DFT results

crystal	space group	system	theory	remark	net magnetic moment μ [μB/atom]
PbMnBr4	P2/m, #10	nanosheet, 2 layers	HSE06+D3	-	0.83
orthorhombic LuFeO3(100) slab	-	11.0 Å film	r²SCAN	-	1.00
FrOsF6	R-3, #148	-	GGA-PBEsol	-	0.38
Ru2CoNi2Al3(11-20) slab	R3m, #160	6.1 Å film	r²SCAN	-	0.43
V3Fe2(110) slab	P4/mmm, #123	8.1 Å film	r2SCAN+rVV10	doubtful	0.15
Pt4NiAg	P4/mmm	(110) surface, 5.8 Å film	LDA	-	0.17
Cs2K2NiO4	Cm	-	PBEsol+SOC	-	0.22
RuFeSi	Cmcm	(100) surface, 7.6 Å film	rVV10+SOC	-	0.83
FeBi2	I4/mcm, #140	-	HSE12	-	0.95
Mn3Cr5Fe3Si5	R3m, #160	-	LDA	doubtful	0.10
CoPt8	I4/mmm, #139	-	HSE	-	0.54
FeCo8Ni3(10-10) slab	P-31m, #162	11.1 Å film	GGA-PBEsol	-	1.49
Ca4MnHgO6	C2/m	-	HSE	-	0.42
FeIr2(100) slab	C2/m, #12	14.0 Å film	r²SCAN	not the ground state	1.18
CoNi3	P-6m2	(11-20) surface, 4.9 Å film	HSE	doubtful: the cells may be in different spin or electronic states, so their differences needn't come from the stated change	1.16
Sc6Fe3Zn3B2C	C2/m, #12	-	GGA-PBEsol	-	0.01